Crystal & Theory & Remark & Result \\
\hline
amorphous Ca$_{28}$P$_5$Ti$_{16}$Zr$_{51}$ & DFT-r2SCAN & a learned potential made the glass; the alloy has partly unmixed & harmonic phonon specific heat at 500 K 0.366 J/(g K); harmonic phonon specific heat at 600 K 0.368 J/(g K) \\
amorphous B56Si23Ca21 oxide & r2SCAN+rVV10 & a learned potential made the glass; the cells have voids & harmonic phonon specific heat at 100 K 0.314 J/(g K); harmonic phonon specific heat at 150 K 0.468 J/(g K); harmonic phonon specific heat at 200 K 0.598 J/(g K); harmonic phonon specific heat at 250 K 0.708 J/(g K); harmonic phonon specific heat at 300 K 0.802 J/(g K); harmonic phonon specific heat at 400 K 0.951 J/(g K) \\
amorphous B51Mg26Si13Ca10 oxide & r2SCAN+rVV10 & a learned potential made the glass & harmonic phonon specific heat at 100 K 0.307 J/(g K); harmonic phonon specific heat at 150 K 0.479 J/(g K); harmonic phonon specific heat at 200 K 0.624 J/(g K); harmonic phonon specific heat at 250 K 0.744 J/(g K); harmonic phonon specific heat at 300 K 0.844 J/(g K); harmonic phonon specific heat at 400 K 0.996 J/(g K) \\
amorphous W74N21Al5 & DFT-r2SCAN & a learned potential made the glass & harmonic phonon specific heat at 100 K 0.0999 J/(g K); harmonic phonon specific heat at 150 K 0.124 J/(g K); harmonic phonon specific heat at 200 K 0.139 J/(g K); harmonic phonon specific heat at 250 K 0.149 J/(g K); harmonic phonon specific heat at 300 K 0.155 J/(g K); harmonic phonon specific heat at 400 K 0.164 J/(g K) \\
amorphous Ge$_{23}$Sb$_{23}$Se$_{54}$ & r2SCAN+rVV10 & a learned potential made the glass & harmonic phonon specific heat at 100 K 0.208 J/(g K); harmonic phonon specific heat at 150 K 0.243 J/(g K); harmonic phonon specific heat at 200 K 0.260 J/(g K); harmonic phonon specific heat at 250 K 0.268 J/(g K); harmonic phonon specific heat at 300 K 0.273 J/(g K); harmonic phonon specific heat at 400 K 0.279 J/(g K) \\
amorphous Ti$_{28}$W$_{72}$ & DFT-r2SCAN & a learned potential made the glass; some cells are partly ordered & harmonic phonon specific heat at 500 K 0.168 J/(g K); harmonic phonon specific heat at 600 K 0.169 J/(g K) \\
amorphous HfO$_2$-Al$_2$O$_3$-TiO$_2$ (20.5 mol% Al$_2$O$_3$ and 18.1 mol% TiO$_2$, balance HfO$_2$) & r2SCAN+rVV10 & a learned potential made the glass & harmonic phonon specific heat at 500 K 0.450 J/(g K); harmonic phonon specific heat at 600 K 0.468 J/(g K) \\
amorphous B$_{0.64}$N$_{0.29}$H$_{0.07}$ (mass density 3.092 g cm⁻³) & r2SCAN+rVV10 & a learned potential made the glass; the glass is under strong stress & harmonic phonon specific heat at 500 K 1.43 J/(g K); harmonic phonon specific heat at 600 K 1.61 J/(g K) \\